DFT results

crystal & symmetry & case & method & result \\
\hline
ordered In$_{0.25}$Ga$_{0.75}$P$_{0.25}$As$_{0.75}$ & R3m, rhombohedral & under uniaxial strain of +3% in the [1$\bar{1}$00] direction, other dimensions fixed & r²SCAN & energy relative to the unstrained structure 8.299 meV/atom; uniaxial stress σ (positive in tension) 3.675 GPa \\
BiSb3STe5 & Pm & +1.2% uniaxial strain along [001] & rVV10 & energy relative to the unstrained structure 0.416 meV/atom; uniaxial stress σ (positive in tension) 0.329 GPa \\
gallium niobate & C2/m, monoclinic & (001) in-plane biaxial strain of +1.5% & PBEsol & energy relative to the unstrained structure 5.703 meV/atom; direction-averaged in-plane stress σ$_{ip}$ (positive for tension) 4.772 GPa \\
BaSiN2 & I-42d & +1.6% biaxial strain in the (110) plane & PET-OMat-S (machine-learned potential) & energy relative to the unstrained structure 3.274 meV/atom; direction-averaged in-plane stress σ$_{ip}$ (positive for tension) 2.184 GPa \\